{"compound": "tetragonal MoTi4Ge3", "space_group": "No. 140", "method": "PBEsol+DMFT at 600 K with a fixed double counting, paramagnetic", "gap in the paramagnetic DMFT spectral function [eV]": 0.0, "correlation-induced mass enhancement calculated with DMFT": 1.20, "Sommerfeld parameter γ per f.u. in dynamical mean-field theory (DMFT) [mJ/(mol K²)]": 12.2, "maximum DMFT instantaneous local moment √⟨m_z²⟩ [Bohr magnetons]": 1.75, "maximum persistent local moment μ_loc (one Cartesian component, paramagnetic DMFT) [Bohr magnetons]": 0.16}
{"compound": "orthorhombic Cu3Mn2Ti7O2", "space_group": "No. 74", "method": "DFT (r2SCAN)", "net magnetization [Bohr magnetons per atom]": 0.0}